Formula; Symmetry; Case; Method; Remark; Result
Ga4In4Se7Te; No. 6; Zn-for-In substitution (site 1 of 4), on 1 of 8 sublattice sites; DFT (LDA); -; "calculated largest energy gap near the Fermi level 0.229 eV; calculated energy gap between occupied and unoccupied states 0.000 eV"
Mg2PbSiP4; I-4; -; r2SCAN+D3(BJ); -; formation energy per atom -0.36 eV per atom
Mo3Ti2; No. 166; (11-20) facet, 6.6 Å thin film; EAM (force field); -; surface energy γ 1.82 J m-2
W4MoS10; R3m; P substituting for S (site 5 of 10), 1 in 30; r2SCAN+D3(BJ)-ATM; doubtful; calculated largest energy gap near the Fermi level 0.561 eV
NiPt2Fe3; No. 12; -; DFT (r2SCAN); -; "lattice parameter a 13.07 angstrom; lattice parameter b 2.681 angstrom; lattice parameter c 4.526 angstrom; mass per unit volume 12.95 g cm⁻³; mean nearest-neighbour (NN) spacing 2.551 angstrom; β angle of the conventional unit cell 94.87 deg"
Ni5Co7; No. 25; -; DFT (PBEsol); -; "density of states within about 0.4 eV of the Fermi energy 1.137 states/eV per atom; degree of spin polarisation around EF -62.43 %; maximum spin magnetic moment on a single atom 1.699 Bohr magnetons"
Ni2PdPt; No. 160; (11-20) facet, 4.0 Å thin film; SevenNet-0 (machine-learned potential); -; surface energy γ 1.97 J m-2
AuAsTe; Pnma; (010) surface, 9.0 Å film; DFT (r2SCAN); -; ionization potential 4.89 eV
Zn2Cu2Rh2ZrHf; No. 21; -; DFT (PBEsol); -; V/N 14.8 Å³/atom
Ni4Fe5Mn; No. 123; -; MEAM (force field); -; bulk modulus 173 GPa
IrY2Si2; No. 127; (100) facet, 9.7 Å thin film; optB88-vdW; -; density of states within about 0.2 eV of the Fermi energy 0.675 states/eV per atom
UO2F2 (uranyl fluoride); No. 166; two-dimensional structure, 4-layer-thick film; r2SCAN+D3(BJ); -; cleavage energy Ecl 0.21 J m-2
Sn3CaBa4O12; No. 229; -; hybrid DFT (HSE06); -; density of states within about 0.4 eV of the Fermi energy 0.620 states/eV per atom
In2AlAs3; C2; -; HSE12; -; calculated minimum vertical band gap 1.369 eV
Sn3SiSeO7; No. 5; -; DFT (r2SCAN); doubtful: the cell and its end members may not have kept one structure; ΔH_mix relative to Sn3SiO8 (C222) and Sn3SiSe8 (C222) 177.7 meV/atom
Co3Ir3MoW; No. 187; neutral Co vacancy defect, 24-atom simulation cell; HISS; doubtful; net magnetic moment of the simulation cell (spin only) 12.87 Bohr magnetons
Sr-hardystonite (strontium zinc silicate); -; Bi-for-Si substitution, on 1 of 8 sublattice sites; DFT (LDA); -; "net magnetic moment of the simulation cell (spin only) 1 Bohr magnetons; maximum spin magnetic moment on a single atom 0.350 Bohr magnetons"
NiIr3La2P4; No. 115; neutral P vacancy defect (site 1 of 3), 40-atom supercell, elemental reference states; PET-OMat-S (machine-learned potential); -; formation enthalpy 2.14 eV
Zr5HfN3; No. 65; neutral Hf vacancy defect, 36-atom supercell, elemental reference states; r2SCAN+SOC; doubtful: it includes the strain energy of another functional's geometry; formation enthalpy 4.12 eV
PbGe11O16; No. 21; -; DFT (PBEsol); -; formation energy per atom -1.34 eV per atom
Cu2IrMg; No. 123; -; DFT (PBEsol); -; density of states within about 0.4 eV of the Fermi energy 0.491 states/eV per atom
NiPd3Ge4; No. 6; neutral Pd vacancy defect (site 3 of 3), 32-atom supercell, elemental reference states; SevenNet-l3i5 (machine-learned potential); -; formation enthalpy 1.49 eV
UPb2; Cmmm; (100) surface, 4.5 Å film; DFT (LDA); -; "density of states within about 0.2 eV of the Fermi energy 1.863 states/eV per atom; degree of spin polarisation around EF 23.10 %; maximum spin magnetic moment on a single atom 1.292 Bohr magnetons"
In2Ag9Sr3; No. 12; La-for-Sr substitution (18-fold site), on 1 of 6 sublattice sites; DFT (r2SCAN); -; "lattice parameter a 14.91 angstrom; lattice parameter b 9.675 angstrom; lattice parameter c 4.767 angstrom; doped-site bond distance d_avg, averaged over the 18 nearest neighbours 3.652 angstrom; relative change in volume per atom -0.749 %"
AlPd8; -; (001)-oriented slab, approx. thickness 8 Å, In instead of the outermost Al; optPBE-vdW; -; E_vac − EF 5.19 eV
CdI2-type titanium ditelluride; -; Se-for-Te substitution, on 1 of 18 sublattice sites; vdW-DF-cx; -; density of states within about 0.4 eV of the Fermi energy 0.521 states/eV per atom
K2MnI5; I4mm; (100) surface, 8.3 Å film; DFT (r2SCAN); -; magnetic moment 0.50 μB per atom
Ni2Se3S; No. 12; -; r2SCAN+D3(BJ); -; calculated energy gap 0.00 eV
AlZnMg6; No. 187; -; DFT (r2SCAN); -; density of states within about 0.4 eV of the Fermi energy 0.349 states/eV per atom
WTa6C7; No. 12; neutral C vacancy defect (site 3 of 4), 56-atom supercell, elemental reference states; DFT (r2SCAN); doubtful; formation enthalpy 0.35 eV
Ag3RhSc4; No. 123; -; r2SCAN+rVV10; -; V/N 18.8 Å³/atom
FePd2Ni5; I4/mmm; (100) surface, 7.3 Å film; MACE-MPA-0 (machine-learned potential); -; surface energy γ 2.06 J m-2